HSE06 on r2SCAN geometries run on 4H-SiC:Mn (P63mc, [Mn] = 1.3×10²¹ cm⁻³, 2.78% of Si sites), periodic array of neutral dopants, site beside 4 C (quasi-cubic), at the undoped r2SCAN lattice, site symmetry 3m, no spin-orbit coupling (remark: not checked against measurements; another form is close in energy, and other methods may prefer it) finished: calculated centroid of the lowest majority-spin Mn-d-derived gap state relative to E_VBM = 0.91 eV, calculated bottom of the lowest majority-spin Mn d level in the gap (above the valence band edge) = 0.91 eV, calculated lowest majority-spin Mn d defect level in the band gap, top relative to the VBM = 0.91 eV, occupation of the lowest Mn d gap level in the majority-spin channel = 100 %, share on Mn of the lowest majority-spin Mn d level in the gap = 44 %